Simulation summary

Task: estimate the HSE06 result for H on the O site (H_{O}) (next to 3 V) in CaV2O5 [P2_1/m, #11] (sublattice concentration 1/20).
Answer: theoretical widest gap in the density of states around EF 1.282 eV, theoretical E_LUMO − E_HOMO 1.061 eV, net spin magnetisation per cell 1 μ_B and largest on-site spin moment 1.114 μ_B

Task: estimate the HSE06 result for Co on the Ga site (Co_{Ga}) in Sr3Ga3Ge2NbO14 [P321, #150] (sublattice concentration 1/6).
Answer: theoretical widest gap in the density of states around EF 3.638 eV

Task: estimate the PBEsol result for S on the O site (S_{O}) (site 3 of 4) in K6CuSi2O8 [P-1, #2] (12.5% S doping) (remark: doubtful).
Answer: theoretical widest gap in the density of states around EF 1.268 eV

Task: estimate the HSE06 result for Br on the S site (Br_{S}) (site 1 of 3) in BaSbGaS4 [P2_1/m, #11] (sublattice concentration 1/16).
Answer: theoretical widest gap in the density of states around EF 2.357 eV, theoretical E_LUMO − E_HOMO 0.000 eV and largest on-site spin moment 0.173 μ_B

Task: estimate the r2SCANh result for Li on the Zn site (Li_{Zn}) in chalcopyrite ZnSiN2 (sublattice concentration 1/8).
Answer: theoretical widest gap in the density of states around EF 4.043 eV, theoretical E_LUMO − E_HOMO 0.000 eV, net spin magnetisation per cell 1 μ_B and largest on-site spin moment 0.162 μ_B

Task: estimate the DD-RSH-CAM result for S on the Cl site (S_{Cl}) in LuH2O2Cl [Pnma, #62] (sublattice concentration 1/8) (remark: doubtful).
Answer: theoretical widest gap in the density of states around EF 3.503 eV

Q: What does HSEsol give for Al2NP [R3m]?
A: The theoretical widest gap in the density of states around EF is 0.207 eV and the theoretical E_LUMO − E_HOMO is 0.207 eV.

Task: estimate the HSE06 result for a neutral vacancy on the F sublattice (V_{F}) in RbK2H2F [I4/mmm, #139] (30-atom supercell).
Answer: theoretical widest gap in the density of states around EF 2.840 eV, theoretical E_LUMO − E_HOMO 1.191 eV, net spin magnetisation per cell 1 μ_B and largest on-site spin moment 0.019 μ_B